DFT results

DFT (PBEsol) run on Li6Zn6V5SbO24 (P1) finished: formation energy from the elements = -2.05 eV/atom
HSE06 hybrid DFT run on KTl3(SeO3)2 (C2/m) finished: formation energy from the elements = -0.97 eV/atom
r2SCAN meta-GGA run on YMg3N3 (P63/mmc) finished: formation energy from the elements = -1.17 eV/atom
r2SCAN meta-GGA run on CsYSc4Zr2N8 (P6_3/mmc) finished: formation energy from the elements = -1.84 eV/atom
r2SCAN+rVV10 run on Cs2Cu2MgI3Br3 (P2_1/m) finished: formation energy from the elements = -1.25 eV/atom
r2SCAN meta-GGA run on TiIr4Zn3 (Im-3m) finished: formation energy from the elements = -0.48 eV/atom
r2SCAN meta-GGA run on samarium borate (Pnma) finished: formation energy from the elements = -3.32 eV/atom
r2SCAN meta-GGA run on Pd2Bi3 (P6_3/mmc) finished: formation energy from the elements = -0.21 eV/atom
r2SCAN meta-GGA run on PaPtSn (F-43m) finished: formation energy from the elements = -0.86 eV/atom
r2SCAN+rVV10 run on KNaBa5Sc4Sn4 (I4mm) finished: formation energy from the elements = -0.55 eV/atom
r2SCAN meta-GGA run on KCa6O6(O2) (P-1) finished: formation energy from the elements = -2.73 eV/atom
r2SCAN meta-GGA run on Ni7CuGe2Si2 (P-62m) finished: formation energy from the elements = -0.36 eV/atom
DFT (PBEsol) run on CoSc5Se5 (C2/m) finished: formation energy from the elements = -1.37 eV/atom
r2SCAN meta-GGA run on CsTaAs2O6 (Cm) finished: formation energy from the elements = -2.08 eV/atom
r2SCAN meta-GGA run on SrGeSF (R-3m) finished: formation energy from the elements = -2.23 eV/atom
r2SCAN meta-GGA run on tetradymite-type Sb2Te2Se (R-3m) finished: formation energy from the elements = -0.19 eV/atom
r2SCAN meta-GGA run on ZrBeSi (P6_3/mmc) finished: formation energy from the elements = -0.79 eV/atom
r2SCAN meta-GGA run on Sc4Ni5Si (P4/m) finished: formation energy from the elements = -0.48 eV/atom
r2SCAN+U run on Na3Ni2SbO6 (C2/m) finished: formation energy from the elements = -1.73 eV/atom
r2SCAN+rVV10 run on La27As22Te7 (C2/m), no spin finished: formation energy from the elements = -1.81 eV/atom
r2SCAN meta-GGA run on Sc8Ti7N14 (P-1) finished: formation energy from the elements = -2.02 eV/atom
r2SCAN+rVV10 run on Mg3CdTe4 (P-43m) finished: formation energy from the elements = -0.90 eV/atom
rev-vdW-DF2 run on Cs3Li2GeAsP2 (C2/m) finished: formation energy from the elements = -0.54 eV/atom
r2SCAN meta-GGA run on Zr2TaSi2 (P4/mbm) finished: formation energy from the elements = -0.88 eV/atom
r2SCAN+rVV10 run on Rh2Ge3Te3 (Pca2_1) finished: formation energy from the elements = -0.37 eV/atom
HSE06 hybrid DFT run on LaAc3O3(O2)3 (P-1) finished: formation energy from the elements = -2.65 eV/atom
r2SCAN+rVV10 run on Al3SbI6 (Cm) finished: formation energy from the elements = -0.60 eV/atom
r2SCAN+rVV10 run on La3YS6 (P2_1/m) finished: formation energy from the elements = -2.52 eV/atom
r2SCAN+rVV10 run on Sr2Ca3V3O13 (P1) finished: formation energy from the elements = -3.08 eV/atom
r2SCAN+rVV10 run on Na2NiPt2Si3 (P3m1) finished: formation energy from the elements = -0.32 eV/atom
r2SCAN meta-GGA run on austinite calcium zinc arsenate hydroxide finished: formation energy from the elements = -1.97 eV/atom
r2SCAN meta-GGA run on GeSi4 (I41/a) finished: formation energy from the elements = 0.00 eV/atom